r2SCAN meta-GGA run on Pt3Cu5 [R-3m], neutral Pt-on-Cu antisite (site 2 of 3), 32-atom cell finished: density of states within about 0.4 eV of the Fermi energy = 0.435 states/eV per atom